Calculated properties

crystal, symmetry, case, functional, remark, result
tetragonal Ag4Al, "I4/m, #87", "(101) surface plane, slab thickness = 10.2 Å", r2SCAN, doubtful, N(E) within ~0.2 eV of E_F 0.326 states/eV per atom
triclinic SrPS4, "P-1, #2", "(010) surface plane, slab thickness = 12.7 Å", r2SCAN, -, EA 4.1 eV
orthorhombic CrPdAs, "Pnma, #62", "(001) surface plane, slab thickness = 15.1 Å", vdW-DF, doubtful: it includes the strain energy of another functional's geometry, surface formation energy 1.0 J/m^2
orthorhombic Ni5In3Sn2, "Cmcm, #63", "(010) surface plane, slab thickness = 12.7 Å", PET-OMat-S (machine-learned potential), -, surface formation energy 1.1 J/m^2
tetragonal Mg2Au4AgZn, "P4/mmm, #123", "neutral Au on the Ag site, 32-atom cell, μ_i = μ_i(pure element)", PET-MAD-S 1.6 (machine-learned potential), -, energy of formation -0.1 eV
tetragonal Cs2InCl5, "I4mm, #107", -, HSE06, -, formation energy per atom -1.7 eV atom⁻¹
tetragonal MgIr2O6, "P4_2/mnm, #136", "(001) surface plane, slab thickness = 9.3 Å", PBEsol, -, surface formation energy 2.4 J/m^2
rhombohedral In3Ga3Se8, "R-3m, #166", "neutral Ga on the Se site (next to 1 Ga and 3 In), 28-atom cell, μ_i = μ_i(pure element)", revTPSS, doubtful: it includes the strain energy of another functional's geometry, energy of formation 1.6 eV
tetragonal GaGe2Sb, "I-42d, #122", "(110) surface plane, slab thickness = 4.2 Å", HSE06, doubtful: it includes the strain energy of another functional's geometry, surface formation energy 0.7 J/m^2
rhombohedral NiCdF6, "R-3, #148", "Zn dopant on a Cd site, sublattice concentration 1/4", r2SCAN, -, cell parameter a 4.908 angstrom; lattice constant c 13.69 angstrom; average distance from the impurity site to the 6 nearest atoms 2.048 angstrom; volumetric strain based on volume per atom -2.450 %
monoclinic CsKZnSn, "P2_1/m, #11", "Rb dopant on a Cs site, sublattice concentration 1/8", CAM-B3LYP, doubtful, calculated largest spacing between adjacent energy levels near the Fermi level 3.092 eV; calculated occupied-unoccupied gap 3.092 eV
triclinic La3Pt3Ge, "P-1, #2", "neutral La vacancy (7-fold site), 28-atom cell, μ_i = μ_i(pure element)", r2SCAN+rVV10, -, energy of formation 3.6 eV
tetragonal FePt2Ga, "I4/mmm, #139", "neutral Ga on the Pt site, 32-atom cell, μ_i = μ_i(pure element)", r2SCAN+rVV10, -, energy of formation 1.3 eV
Ga2TeS, C2/m, "sheet, 2 layers", HISS, -, calculated bandgap energy 2.1 eV
tetragonal Ti2SiAsTe2, "P-4m2, #115", "2D slab, number of layers: 1", rVV10, -, formation energy per atom -0.5 eV atom⁻¹
orthorhombic Cu2GeS3, "Cmc2_1, #36", "(010) surface plane, slab thickness = 9.6 Å", r2SCAN, -, surface formation energy 0.4 J/m^2
Cd3HgS4, P1, "Bi substituting for S (site 8 of 8), 1 in 16", r2SCAN, -, cell parameter a 4.157 angstrom; b 8.037 angstrom; lattice constant c 13.19 angstrom; average distance from the impurity site to the 4 nearest atoms 2.812 angstrom; volumetric strain based on volume per atom 2.404 %
delafossite CuInO2, -, "Sb dopant on an In site, sublattice concentration 1/7", SG4, -, calculated largest spacing between adjacent energy levels near the Fermi level 1.166 eV; calculated occupied-unoccupied gap 1.166 eV
tetragonal LaScRhSi2, "I-4m2, #119", -, PBEsol, -, wavenumber of the lowest-lying optical phonon at the Brillouin zone centre (negative if imaginary) 125.5 cm-1
monoclinic Ti2AsPSe8, "C2/m, #12", -, HSE06+D3(BJ), -, calculated bandgap energy 0.0 eV
tetragonal Mn2Fe2Co2SnSi, "P-4m2, #115", -, r2SCAN, doubtful: it includes the strain energy of another functional's geometry, Mn4Co2SnSi–Fe4Co2SnSi mixing energy (P-4m2 endmembers as reference) 11.21 meV/atom
orthorhombic CdZn3Se2Te2, "Amm2, #38", "neutral Se on the Te site (next to 2 Cd and 2 Zn), 32-atom supercell", r2SCAN, -, mean outward relaxation of the nearest neighbours around the defect -0.132 angstrom; max. displacement of host atoms 0.152 angstrom
rhombohedral Sc2AsS, "R-3m, #166", "(11-20) surface plane, slab thickness = 7.5 Å", r2SCAN+D3(BJ)-ATM, -, N(E) within ~0.2 eV of E_F 0.548 states/eV per atom
tetragonal YbNi2Si2, "I4/mmm, #139", "(100) surface plane, slab thickness = 5.8 Å", r2SCAN, -, workfunction 4.0 eV